Computed values

When TiMn3Sb4 [P63/mmc] is calculated with r²SCAN, the mass density is 6.73 g cm⁻³, the energy relative to competing phases is 24 meV atom⁻¹, the cohesion energy is 3.36 eV/atom and the N(E_F) is 0.54 per eV per atom.
When the Hf-Ni compound HfNi [Pnma, orthorhombic] is calculated with r²SCAN, the mass density is 12.28 g cm⁻³, the energy relative to competing phases is 15 meV atom⁻¹, the cohesion energy is 5.99 eV/atom and the N(E_F) is 0.60 per eV per atom.
We ran HSE06 on KTmS2 [R-3m] and found that its mass density is 4.49 g cm⁻³ and its energy relative to competing phases is -199 meV atom⁻¹.
When USbTe [P4/nmm, tetragonal] is calculated with r2SCAN+rVV10, the mass density is 9.36 g cm⁻³, the energy relative to competing phases is -137 meV atom⁻¹, the cohesion energy is 4.69 eV/atom and the N(E_F) is 0.63 per eV per atom.
When the Cs-Sm-Sn compound CsSmSn [P4/nmm, tetragonal] is calculated with r²SCAN, the mass density is 4.85 g cm⁻³.
When Re6Al3As (rhenium aluminum arsenide) [P4/nmm, tetragonal] is calculated with r²SCAN, the mass density is 14.22 g cm⁻³, the energy relative to competing phases is 101 meV atom⁻¹, the cohesion energy is 6.10 eV/atom and the N(E_F) is 0.55 per eV per atom.
When NbTeI3 [P2/c] is calculated with r2SCAN+rVV10, the mass density is 5.59 g cm⁻³ and the cohesion energy is 3.28 eV/atom.
When Ba2CoMoO6 [Fm-3m] is calculated with r2SCAN+U, the mass density is 6.56 g cm⁻³ and the energy relative to competing phases is -55 meV atom⁻¹.